First-principles data

DFT (r2SCAN) predicts that α-Ga2O3 (R-3c) with In on 1.56% of the Ga sites (6.5×10²⁰ cm⁻³) (periodic array of neutral dopants, at the undoped r2SCAN lattice, site symmetry 3) (remark: not checked against measurements) has a mean In nearest-neighbour bond length of 2.127 angstrom, a length of the shortest bond to indium of 2.052 angstrom, a d_max(In–NN) of 2.201 angstrom, a shift of In away from its nominal lattice site of 0.08 angstrom and an avg. NN bond length of the replaced host atom (undoped) of 1.999 angstrom.